r²SCAN gives BaZnP2O7 (space group P-1) a band gap pressure coefficient of 62.4 meV/GPa, a calculated dE_g/d ln V of -3.44 eV, a calculated logarithmic volume derivative of the minimum direct bandgap of -3.44 eV and a B of 55.1 GPa.
r2SCAN+U predicts that BaCo3O6 (space group C2/m) has a band gap pressure coefficient of -21.6 meV/GPa, a calculated dE_g/d ln V of 2.52 eV, a calculated logarithmic volume derivative of the minimum direct bandgap of 2.55 eV, a d ln μ/d ln V of the magnetic moment μ of 2.23 and a B of 117 GPa.
r2SCAN+rVV10 shifted to the HSE06 gap predicts that monoclinic C16H19FO (space group #4) has a static index of refraction (electronic only) of 1.68, a high-frequency dielectric constant ε_∞ of 2.83, a n at 589 nm of 1.71, a long-wavelength birefringence of 0.121, a birefringence at 589 nm of 0.137 and an Abbe's number of 36.
HSE06 gives Ag2NiF5 (space group Pbam) a calculated band gap E_g of 0.00 eV.
r²SCAN predicts that tetragonal YTiIr2Ga (space group #119) has a bulk modulus K of 156 GPa.
r²SCAN predicts that trigonal Rb3TlTe2O8 (space group #164) has a mean Bader effective charge Q_B of Rb of 0.89 e, a mean Bader effective charge Q_B of Tl of 0.88 e, a mean Bader effective charge Q_B of Te of 3.09 e and a mean Bader effective charge Q_B of O of -1.22 e.
r2SCAN+rVV10 predicts that orthorhombic Ca3Ru (space group #63) has a worst-axis ρ_0λ of 33.1 ×10⁻¹⁶ Ω m².
r2SCAN+SOC gives SrPb2O2Cl2 (space group C2/m) an energy separation of the spin-split valence bands of 0.00 meV, a linear spin-splitting coefficient for holes of 0.00 eV Å, a CB spin splitting of 0.00 meV and a conduction-band spin-splitting coefficient α of 0.00 eV Å.
r²SCAN predicts that tetragonal GdCr4Al8 (space group #139) has a G of 85.8 GPa, a Young's modulus (Y) of 199 GPa, a lateral contraction ratio ν of 0.16, a mass per unit volume of 4.55 g cm⁻³, a B of 96.3 GPa and a universal anisotropy index (5G_V/G_R + K_V/K_R − 6) of 0.07.
r2SCAN+U gives K5UO5 (space group C2/m) a net spin moment of 0.00 μ_B/atom.
r²SCAN gives Pa2NiC2 (space group I4/mmm) a mean Bader basin volume V_Bader of Pa of 18.6 Å^3, a mean Bader basin volume V_Bader of Ni of 15.2 Å^3 and a mean Bader basin volume V_Bader of C of 12.2 Å^3.
r2SCAN+rVV10 gives rhombohedral BaCa3Br8 (space group #166) a principal EFG component V_zz at the Ba site of 7.45 ×10²¹ V/m², a barium electric field gradient (EFG) asymmetry parameter of 0.00, a Ba quadrupolar coupling constant C_Q (absolute value) of 42.5 MHz, a highest NQR transition frequency for Ba of 21.3 MHz, a principal EFG component V_zz at the Ca site of 1.66 ×10²¹ V/m² and a calcium electric field gradient (EFG) asymmetry parameter of 0.38.
r²SCAN predicts that monoclinic La2ONCl (space group #12) has an enthalpy of formation of -2.69 eV/atom.
r²SCAN predicts that orthorhombic AgAu5Al2 (space group #71) has an electronic density of states N(E_F) with SO coupling of 0.29 per eV per atom.
r²SCAN gives LaMg6Ag6 (space group Immm) a CIE L* of 88, a CIE a* of 2, a b* value of 6 and a metric chroma C*_ab of 6.
r²SCAN predicts that orthorhombic NiPd5Al6 (space group #71) has a shortest Ni–Al bond length of 2.55 angstrom and a shortest Pd–Al bond length of 2.59 angstrom.
r²SCAN predicts that monoclinic Sc2Ta4Al3C3 (space group #15) has a mean Bader effective charge Q_B of Sc of 1.60 e, a mean Bader effective charge Q_B of Ta of 1.06 e, a mean Bader effective charge Q_B of Al of -0.47 e and a mean Bader effective charge Q_B of C of -2.01 e.
r²SCAN gives trigonal Ca6IrAu (space group #163) a reflectance at a wavelength of 450 nm of 51 %, a reflectance at a wavelength of 550 nm of 57 %, a reflectance at a wavelength of 633 nm of 63 % and a reflectance at a wavelength of 650 nm of 64 %.
r²SCAN gives La3RuAl3Si2 (space group P-62m) a CIE L* of 77, a CIE a* of -2, a b* value of -1 and a metric chroma C*_ab of 2.
r²SCAN predicts that tetragonal CsBaPaO4 (space group #107) has a shortest Pa–O bond length of 2.08 angstrom, a shortest Ba–O bond length of 2.78 angstrom and a shortest Cs–O bond length of 2.79 angstrom.
r²SCAN gives hexagonal Sr2Cu2SbP (space group #187) a B/G of 1.60, a longitudinal sound velocity of 4.56 km s⁻¹, a shear-wave speed c_s of 2.66 km s⁻¹, an average acoustic velocity of 2.95 km s⁻¹, a Debye temperature (Θ_D) of 307 K and an amorphous limit of the lattice thermal conductivity of 0.67 W/(m K).
r²SCAN gives orthorhombic La3Al2Sn2 (space group #71) a closest Al–Al contact distance of 2.52 angstrom, a shortest Al–Sn bond length of 2.71 angstrom, a shortest La–Sn bond length of 3.33 angstrom and a shortest La–Al bond length of 3.38 angstrom.
r2SCAN+rVV10 gives triclinic C16H14N2O10 (space group #2) a mean Bader basin volume V_Bader of C of 9.0 Å^3, a mean Bader basin volume V_Bader of H of 3.4 Å^3, a mean Bader basin volume V_Bader of O of 16.4 Å^3 and a mean Bader basin volume V_Bader of N of 14.9 Å^3.
r2SCAN+U+rVV10 gives monoclinic CsYCrCl6 (space group #5) a principal EFG component V_zz at the Cs site of -5.71 ×10²¹ V/m², a cesium electric field gradient (EFG) asymmetry parameter of 0.05, a Cs quadrupolar coupling constant C_Q (absolute value) of 0.474 MHz, a highest NQR transition frequency for Cs of 0.102 MHz, a principal EFG component V_zz at the Y site of -3.23 ×10²¹ V/m² and an yttrium electric field gradient (EFG) asymmetry parameter of 0.44.